DFT results

| crystal | case | method | remark | length of the shortest tungsten–tungsten bond [Å] | longest W–W bond length [Å] | length of the W-P bond to the adsorbed species [Å] |
|---|---|---|---|---|---|---|
| clean (110) surface of tungsten | surface W atom (bonded to 10 W, and to P of the adsorbate; 0.1 Å above the adsorbate-free surface's top heavy atom) beside intact adsorbed PH3, coverage 0.88 per nm² | r2SCAN+rVV10 | at best metastable, as a reacted form is lower | 2.75 | 3.17 | 2.47 |